Computed values

tistarite (Ti2O3), (11-20) slab, slab thickness = 7.6 Å / r²SCAN / ionization energy: 3.90 eV
Sb2Se2S, sheet / PBEsol (remark: doubtful) / ionization energy: 5.34 eV